Mg3BN3 (P63/m) / PET-OMAD-S (machine-learned potential) / K0: 137 GPa
SrMnIrAs2 (F222) / r²SCAN / K0: 72 GPa
Cd2HgZnS4 (Cm) / Stillinger-Weber (force field) / K0: 65 GPa
RbZnLuBr6 (P312) / GGA-PBEsol / K0: 15 GPa
LaMgAsO (P4/nmm) / SevenNet-0 (machine-learned potential) / K0: 68 GPa
NaBeBi (P63/mmc) / BEEF-vdW / K0: 29 GPa
GaAlBAs3 (Imm2) / PBEsol+D3(BJ)-ATM / K0: 90 GPa
BaZnCd (C2/m) / PET-OMat-S (machine-learned potential) / K0: 25 GPa
Mg2YLu2In (P3m1) / MACE-MPA-0 (machine-learned potential) / K0: 51 GPa
CsAg2RhCl6 (R-3) / GGA-PBEsol / K0: 18 GPa
WRuPtNi (I-4m2) / PET-OMat-S (machine-learned potential) / K0: 275 GPa
TaAs (I41md) / GGA-PBEsol / K0: 191 GPa